Compound & Symmetry & System & Functional & Remark & Result \\
\hline
α-quartz SiO$_2$ & - & Ge$_\text{Si}$-S$_\text{O}$, charge -1, spin 1/2, about C1 symmetry, nucleus: O with 1 Si at 1.58 Å and 1 Ge at 1.82 Å, 1.82 Å from the atom with the most spin & DD-PBE0 on HSE06 geometries & a lower, rearranged state exists & isotropic ¹⁷O hyperfine constant A$_{iso}$ -25.6 MHz; anisotropic ¹⁷O hyperfine coupling constant b (A∥ = a + 2b) -2.23 MHz; oxygen-17 quadrupole coupling constant (QCC) -6.00 MHz; atomic spin population (Voronoi partitioning) 0.013 electrons \\
NH$_2$/NH-terminated β-Si$_3$N$_4$(0001) (6.0 NH$_2$ nm⁻², 6.0 NH nm⁻²) & - & band of the twist of NH2 bonded to Hf and Si (mixed with the wag of NH2 bonded to Hf and Si; the higher in wavenumber of 2 such; one mode per cell) at the reacting site after the step N-HfCl2(NH2)* + NH3 → N-HfCl(NH2)2* + HCl (earlier: HfCl4 binds at N-H and loses Cl as HCl, then NH3 replaces the grafted group's Cl with NH2, releasing HCl), cell area 1.5 nm² & GGA-PBEsol & such values missed their lab check in r2SCAN+rVV10; the product may have lower forms & ν̃_harm 1048 cm^-1 \\
NbSi2 & P6222 & W on Si's site & optB86b-vdW on r2SCAN geometries & not checked against measurements & defect formation energy of dissolved W, chemical potentials fixed by bulk W and bulk Si 2.61 eV \\
amorphous In-Zn-O with In:Zn = 5:1 & - & O atom (bonded to 3 In and 1 Zn; 3.06 Å from the defect) at interstitial H (charge -1; as H on metal; nearest metals In at 1.8 Å, In at 1.9 Å, In at 3.0 Å, In at 3.5 Å and Zn at 3.6 Å) & LAK on r2SCAN geometries & such values missed their lab check; a learned potential made the glass; usually not the lowest form at this charge & ¹⁷O quadrupolar coupling constant C_Q 1.60 MHz \\